Calculated properties

| Compound | System | Functional | Remark | Force on F at 5.99 fs (positive back toward the surface) [eV/Å] | Force on F at 12.68 fs (positive back toward the surface) [eV/Å] | Force on F at 19.1 fs (positive back toward the surface) [eV/Å] | Force on F at 27.88 fs (positive back toward the surface) [eV/Å] | Force on F at 36.88 fs (positive back toward the surface) [eV/Å] | Force on F at 47.38 fs (positive back toward the surface) [eV/Å] |
|---|---|---|---|---|---|---|---|---|---|
| F-exchanged hydroxylated monoclinic HfO2(-111) slab with 2.3 terminal and 2.3 bridging OH nm⁻² and 3.1 F nm⁻² in place of OH | recoil ejection of F from the surface, kick along the outward normal to the F atom, which has 2 F-Hf bonds to the surface and lies 1.11 Å below the highest atom, 1.31 nm² cell at 0 K, one trajectory after a recoil of 8.337 eV | r²SCAN molecular dynamics | the fragment may still share charge with the slab where its flight was stopped | 3.34 | 3.23 | 2.44 | 1.59 | 1.11 | 0.66 |